Neutral V_Sn (4-fold site) in tetragonal La2Rh4CuSn3 (space group P-4m2) (30-atom cell, from the pure elements) was studied in DFT (PBEsol), where its E_form equals 2.2 eV.
Within r2SCAN meta-GGA, neutral V_W (site 1 of 2) in trigonal TiTa3W2N6 (space group P3m1) (48-atom cell, from the pure elements) is found to have an E_form of -2.0 eV.
Neutral Si_Ge in monoclinic ordered Ge0.5Si0.5O2 (space group Pc) (24-atom cell, from the pure elements) was studied in SevenNet-0+D3(BJ) (machine-learned potential), where its E_form equals -3.5 eV.
A neutral Se-on-Sn antisite (site 3 of 3) in CdSn5Se6 (space group C2/m) (36-atom cell, from the pure elements) was studied in DFT-LDA (remark: doubtful: it includes the strain energy of another functional's geometry), where its E_form equals 1.0 eV.
Within r2SCAN meta-GGA, neutral V_Zr in hexagonal ScHf3Zr2 (space group P-62m) (48-atom cell, from the pure elements) is found to have an E_form of 2.7 eV.
Within r2SCAN meta-GGA, neutral Zr_Sr in rhombohedral SrZrN2 (space group R-3m) (52-atom cell, from the pure elements) (remark: doubtful) is found to have an E_form of -1.1 eV.
Neutral V_Sr (site 2 of 2) in rhombohedral Sr4N2BrI (space group R-3m) (32-atom cell, from the pure elements) was studied in PET-OMat-S+D3(BJ) (machine-learned potential), where its E_form equals 4.4 eV.
Neutral Sn_Si (site 1 of 3) in trigonal Sn4Si3Ge5 (space group P3m1) (36-atom cell, from the pure elements) was studied in MS1 (remark: doubtful: it includes the strain energy of another functional's geometry), where its E_form equals 0.1 eV.
Neutral V_Pt (site 2 of 5) in triclinic ordered PtSe1.8Te0.2 (space group P1) (30-atom cell, from the pure elements) was studied in HSE06 hybrid DFT (remark: doubtful: it includes the strain energy of another functional's geometry), where its E_form equals 3.8 eV.
A neutral S-on-Sn antisite (next to 5 As and 1 S) in Sn4As3S (space group Cmmm) (32-atom cell, from the pure elements) was studied in PET-OMat-S (machine-learned potential), where its E_form equals 0.6 eV.
Within PET-OMAD-S+D3(BJ) (machine-learned potential), a neutral S-on-Se antisite (site 1 of 5) in Hf3Zr2S5Se5 (space group P3m1) (45-atom cell, from the pure elements) is found to have an E_form of -0.6 eV.
Within SevenNet-0 (machine-learned potential), neutral V_O in trigonal Na2SO3 (space group P-3) (36-atom cell, from the pure elements) is found to have an E_form of 3.8 eV.
Within r2SCAN+D3(BJ), a neutral Pt vacancy (next to 4 Se and 2 Te) in Pt5S2Se6Te2 (space group Cm) (30-atom cell, from the pure elements) is found to have an E_form of 2.9 eV.
Neutral V_Pd in tetragonal Ca2PdH4 (space group I4/mmm) (35-atom cell, from the pure elements) was studied in DFT-LDA (remark: doubtful: it includes the strain energy of another functional's geometry), where its E_form equals 1.8 eV.
Within DFT (PBEsol), neutral v_Co (7-fold site) in tetragonal V4Co5Sb5 (space group I-4) (28-atom cell, from the pure elements) is found to have an E_form of 2.0 eV.
Neutral Cu_Bi in triclinic BaCuBiTe3 (space group P-1) (36-atom cell, from the pure elements) was studied in DFT (PBEsol), where its E_form equals 1.3 eV.
Within SevenNet-0 (machine-learned potential), neutral Si_Ru in hexagonal Sc3Ru3Ge2Si (space group P-62m) (27-atom cell, from the pure elements) is found to have an E_form of 0.9 eV.
Neutral As_Mg in tetragonal Mg2Ir5B2As (space group P4/mbm) (40-atom cell, from the pure elements) was studied in DFT (PBEsol), where its E_form equals 2.6 eV.
Within r2SCAN+rVV10, neutral V_O (site 2 of 2) in rhombohedral Sc2PbZrO6 (space group R3) (30-atom cell, from the pure elements) is found to have an E_form of 6.0 eV.
Within r2SCAN meta-GGA, neutral Ag_i in orthorhombic Ag2SnSiTe4 (space group Fmm2) (32-atom cell, from the pure elements) is found to have an E_form of 1.1 eV.
Neutral O_i in cubic Cu6SnO8 (space group Fm-3m) (30-atom cell, from the pure elements) was studied in DFT (PBEsol), where its E_form equals 0.7 eV.
Within HSE06 hybrid DFT, neutral Zn_i in rhombohedral Cd4Zn3S4Se3 (space group R3m) (42-atom cell, from the pure elements) (remark: doubtful: it includes the strain energy of another functional's geometry) is found to have an E_form of 2.7 eV.
Neutral V_K in cubic ordered Rb0.75K0.25H (space group Pm-3m) (32-atom cell, from the pure elements) was studied in HSE06 hybrid DFT (remark: doubtful: it includes the strain energy of another functional's geometry), where its E_form equals 3.3 eV.
A neutral Nb-on-Hf antisite (site 2 of 2) in Hf5NbN6 (space group R32) (48-atom cell, from the pure elements) was studied in DFT (PBEsol), where its E_form equals 1.3 eV.
Within r2SCAN meta-GGA, neutral Sb_P in rhombohedral ordered AlP0.25Sb0.75 (space group R3m) (32-atom cell, from the pure elements) is found to have an E_form of 0.5 eV.
Within r2SCAN meta-GGA, a neutral Ti-on-W antisite in W2TiMoTe8 (space group P-6m2) (36-atom cell, from the pure elements) (remark: doubtful: it includes the strain energy of another functional's geometry) is found to have an E_form of -1.3 eV.
Neutral Se_i in trigonal Mg3Cd3S2Se4 (space group P3m1) (36-atom cell, from the pure elements) was studied in HSE06 hybrid DFT, where its E_form equals 1.5 eV.
Within DFT-LDA, neutral V_Ag (site 1 of 3) in orthorhombic Ag5Al (space group Pmmn) (24-atom cell, Al-rich) (remark: doubtful: it includes the strain energy of another functional's geometry) is found to have an E_form of 1.1 eV.
Neutral O_i in tetragonal ZrPd14Au (space group P4/mmm) (32-atom cell, from the pure elements) was studied in MACE-MPA-0 (machine-learned potential), where its E_form equals 0.1 eV.
Neutral Te_Si (4-fold site) in a sheet of Si2Te3 (30-atom cell, Si-rich) was studied in DFT (PBEsol) (remark: doubtful), where its E_form equals 1.2 eV.
A neutral Te vacancy (site 3 of 3) in Ag2AlTe3 (space group Cc) (36-atom cell, from the pure elements) was studied in PET-OMAD-S (machine-learned potential), where its E_form equals 1.1 eV.
Neutral Pt_La (next to 2 Pt and 2 Ru) in triclinic La8Ru3Pt2 (space group P-1) (26-atom cell, from the pure elements) was studied in DFT (PBEsol), where its E_form equals 0.6 eV.